Relaxed structures from a DFT study of the gas-phase oxidative addition Mo(CO)5 + GeH4 → MoH(GeH3)(CO)5

They can include metastable forms and fragments. Learned potentials proposed many of the starting structures.

A free molecule (5 C, 1 Ge, 4 H, 1 Mo and 5 O atoms, singlet), relaxed in ωB97X-D3(BJ):
16
pbc="F F F"
Mo 0.136 -0.578 0.088
C 1.609 -0.399 -1.329
O 2.417 -0.277 -2.124
C 1.052 -2.187 0.949
O 1.526 -3.123 1.391
C -1.24 -0.572 -1.401
O -2.01 -0.604 -2.241
C -1.401 -0.653 1.445
O -2.264 -0.673 2.19
C 1.255 0.59 1.396
O 1.883 1.201 2.12
Ge -0.546 1.939 -0.397
H -0.198 2.348 -1.844
H 0.142 2.964 0.525
H -2.065 2.152 -0.227
H -0.295 -2.129 -0.542

An intermediate (5 C, 1 Ge, 4 H, 1 Mo and 5 O atoms, singlet), relaxed in ωB97X-D3(BJ):
16
pbc="F F F"
Mo 0.205 0.496 0.2
C -1.32 0.755 -1.133
O -2.172 0.929 -1.876
C 1.756 0.414 1.565
O 2.611 0.406 2.319
C 0.288 2.498 0.357
O 0.346 3.637 0.456
C 1.542 0.519 -1.36
O 2.272 0.535 -2.237
C -1.174 0.391 1.72
O -1.952 0.337 2.553
Ge -0.551 -2.105 -0.572
H -0.352 -1.975 -2.084
H 0.52 -1.313 0.404
H -2.029 -2.054 -0.178
H 0.01 -3.47 -0.135
